Calculated properties

compound; symmetry; system; experimental value; theory; remark; result
Ti2CO (11-20) surface; R-3m; 6.0 Å slab; -; DFT-PBEsol; -; electronic density of states near the Fermi level (within about 0.2 eV) 0.570 states/eV per atom
RuCoAl2 (110) surface; P4/mmm; 6.2 Å slab; -; DFT-PBE; -; electronic density of states near the Fermi level (within about 0.2 eV) 1.065 states/eV per atom
Si3CGe2 (100) surface; I-4m2; 7.2 Å slab; -; DFT-PBEsol; -; electronic density of states near the Fermi level (within about 0.2 eV) 0.245 states/eV per atom
CoNiCu (11-20) surface; P3m1; 3.7 Å slab; -; DFT-PBE; -; "electronic density of states near the Fermi level (within about 0.2 eV) 1.260 states/eV per atom; spin polarization P close to the Fermi level -73.68 %; largest local magnetic moment (spin contribution) 1.963 μ_B"
L10 NiFe; P4/mmm; (101) surface, 6.1 Å film; -; DFT-PBE; -; "electronic density of states near the Fermi level (within about 0.2 eV) 0.875 states/eV per atom; spin polarization P close to the Fermi level -65.34 %; largest local magnetic moment (spin contribution) 2.853 μ_B"
Hf2CSi (100) surface; Pmn21; 6.4 Å slab; -; r2SCAN+rVV10+SOC; -; electronic density of states near the Fermi level (within about 0.2 eV) 0.319 states/eV per atom
Nb; -; (001) slab, t ≈ 12 Å, outermost Nb atoms replaced with Mo; -; r2SCAN+rVV10; -; "electronic density of states near the Fermi level (within about 0.2 eV) 1.018 states/eV per atom; spin polarization P close to the Fermi level 8.73 %; largest local magnetic moment (spin contribution) 1.048 μ_B"
FeB-type TiSi (001) surface; -; 5.0 Å slab; -; DFT-PBEsol; -; electronic density of states near the Fermi level (within about 0.2 eV) 1.262 states/eV per atom
B33 ZrNi; Cmcm; -; -; DFT-r2SCAN; -; "electronic density of states near the Fermi level (within about 0.2 eV) 0.574 states/eV per atom; mean Fermi speed 3.513 10⁵ m/s"
silver subfluoride (Ag2F); P-3m1; (10-10) surface, 12.7 Å slab; -; DFT-PBE; -; electronic density of states near the Fermi level (within about 0.2 eV) 0.118 states/eV per atom
L10-ordered MnGa; -; -; -; DFT (LDA); -; "electronic density of states near the Fermi level (within about 0.2 eV) 0.498 states/eV per atom; mean Fermi speed 4.892 10⁵ m/s; spin polarization P close to the Fermi level -30.15 %; largest local magnetic moment (spin contribution) 2.732 μ_B"
FeCo2Ni (110) surface; P4/mmm; 6.9 Å slab; -; DFT-PBEsol; -; "electronic density of states near the Fermi level (within about 0.2 eV) 1.184 states/eV per atom; spin polarization P close to the Fermi level -73.70 %; largest local magnetic moment (spin contribution) 2.896 μ_B"
MoTi; Pm-3m; (110) surface, 6.6 Å film; -; DFT-PBEsol; -; electronic density of states near the Fermi level (within about 0.2 eV) 1.305 states/eV per atom
Nb2AsP; Imm2; (010) surface, 6.8 Å film; -; RPBE; -; electronic density of states near the Fermi level (within about 0.2 eV) 0.561 states/eV per atom
ordered Na0.5Li0.5O2 (110) surface; P2/m; 7.6 Å slab; -; DFT-PBEsol; -; electronic density of states near the Fermi level (within about 0.2 eV) 0.969 states/eV per atom
ZrN (10-10) surface; P63/mmc; 11.0 Å slab; -; DFT (LDA); -; electronic density of states near the Fermi level (within about 0.2 eV) 0.389 states/eV per atom
B2 NiAl (110) surface; -; 6.1 Å slab; -; DFT-PBEsol; -; electronic density of states near the Fermi level (within about 0.2 eV) 0.488 states/eV per atom
CoNi2Si6 (100) surface; I4/mmm; 5.7 Å slab; -; DFT-PBEsol; -; electronic density of states near the Fermi level (within about 0.2 eV) 0.481 states/eV per atom
MnZn (110) surface; Pm-3m; 4.2 Å slab; -; WC; not the ground state; "electronic density of states near the Fermi level (within about 0.2 eV) 1.464 states/eV per atom; spin polarization P close to the Fermi level -64.18 %; largest local magnetic moment (spin contribution) 3.421 μ_B"
TiTaSi4 (110) surface; C2/m; 10.2 Å slab; -; DFT-PBEsol; -; electronic density of states near the Fermi level (within about 0.2 eV) 0.497 states/eV per atom
CoPd; P-3m1; -; CoPd (phase not stated): ordered moment = 1.97 μB (for Co, neutron diffraction); DFT-r2SCAN; -; "electronic density of states near the Fermi level (within about 0.2 eV) 0.710 states/eV per atom; mean Fermi speed 4.256 10⁵ m/s; spin polarization P close to the Fermi level -64.40 %; largest local magnetic moment (spin contribution) 1.996 μ_B"
rammelsbergite (NiAs2); -; -; -; DFT-PBE; -; electronic density of states near the Fermi level (within about 0.2 eV) 0.426 states/eV per atom
fcc Co (110) surface; -; 8.6 Å slab; -; DFT-PBEsol; -; "electronic density of states near the Fermi level (within about 0.2 eV) 1.134 states/eV per atom; spin polarization P close to the Fermi level -71.20 %; largest local magnetic moment (spin contribution) 1.823 μ_B"
Ge2PbC3; P3m1; -; -; DFT (LDA); -; electronic density of states near the Fermi level (within about 0.2 eV) 0.183 states/eV per atom
Hf2P3I3; Pm; isolated sheet, number of layers: 3; -; DFT-r2SCAN; doubtful: differences from other cells or methods may come from unequal k-meshes, smearings or other settings; electronic density of states near the Fermi level (within about 0.2 eV) 0.194 states/eV per atom
LuBa2Cu3O6 (101) surface; P4/mmm; 3.6 Å slab; -; r2SCAN+D4; -; electronic density of states near the Fermi level (within about 0.2 eV) 1.067 states/eV per atom
Zr3Si2; P4/mbm; (100) surface, 7.1 Å film; -; DFT-PBE; -; electronic density of states near the Fermi level (within about 0.2 eV) 1.118 states/eV per atom
LiZn; -; (111) slab, t ≈ 14 Å, outermost Li atoms replaced with Cu; -; DFT-r2SCAN; doubtful; electronic density of states near the Fermi level (within about 0.2 eV) 0.315 states/eV per atom
D019 Mg0.25Cd0.75; -; -; -; DFT-PBEsol; -; electronic density of states near the Fermi level (within about 0.2 eV) 0.275 states/eV per atom
MnP-type PdSi (010) surface; Pnma; 3.4 Å slab; -; DFT-r2SCAN; -; electronic density of states near the Fermi level (within about 0.2 eV) 0.427 states/eV per atom
RhCo (100) surface; Pmmn; 7.8 Å slab; -; DFT (LDA); -; "electronic density of states near the Fermi level (within about 0.2 eV) 1.814 states/eV per atom; spin polarization P close to the Fermi level -16.37 %; largest local magnetic moment (spin contribution) 1.676 μ_B"
3R-CaSi2; R-3m; (11-20) surface, 5.7 Å film; -; vdW-DF; -; electronic density of states near the Fermi level (within about 0.2 eV) 0.764 states/eV per atom